Computed values

triclinic SrHgCl6 (P-1, triclinic) by r2SCAN+rVV10 → average QTAIM atomic volume of Sr 18.5 Å^3, average QTAIM atomic volume of Hg 22.6 Å^3, average QTAIM atomic volume of Cl 30.7 Å^3